DFT results

YAu/Si (100) metal-semiconductor junction | r2SCAN meta-GGA | interface energy: 0.21 J/m²
YS on InGaP2(110) | r2SCAN meta-GGA | interface energy: 0.30 J/m²
BaSi/Si (100) metal-semiconductor junction, with Al segregation | r2SCAN meta-GGA | interface energy: 0.41 J/m²
Ir2Si on Ge(001) | r2SCAN meta-GGA | interface energy: 0.58 J/m²
PtTe<sub>2</sub>/3C-SiC (100) metal-semiconductor junction | r2SCAN meta-GGA | interface energy: 1.33 J/m²
TaV<sub>2</sub>/CdS (000-1) metal-semiconductor junction | r2SCAN meta-GGA | interface energy: -0.35 J/m²
Y3Si5 on CdTe(001) | r2SCAN meta-GGA | interface energy: -0.18 J/m²
Pd5B2 on 6H-SiC(000-1) | r2SCAN meta-GGA | interface energy: 1.31 J/m²
Zr<sub>3</sub>Ga<sub>2</sub>/AlP (110) metal-semiconductor junction | r2SCAN meta-GGA | interface energy: 0.00 J/m²
Sc on CdZnTe2(110) | r2SCAN meta-GGA | interface energy: -1.19 J/m²
PdAs<sub>2</sub>/InAlP<sub>2</sub> (001) metal-semiconductor junction | r2SCAN meta-GGA | interface energy: 0.88 J/m²
La<sub>3</sub>Sn<sub>7</sub>/InAlP<sub>2</sub> (001) metal-semiconductor junction | r2SCAN meta-GGA | interface energy: -0.19 J/m²
Sb/Si (100) metal-semiconductor junction | r2SCAN meta-GGA | interface energy: 0.51 J/m²
Y<sub>3</sub>Si<sub>5</sub>/Si (111) metal-semiconductor junction, with Hf segregation | r2SCAN meta-GGA | interface energy: -0.07 J/m²
LaSi2 on ZnTe(001) | r2SCAN meta-GGA | interface energy: -0.59 J/m²
Ti/GaSb (110) metal-semiconductor junction | r2SCAN meta-GGA | interface energy: -0.28 J/m²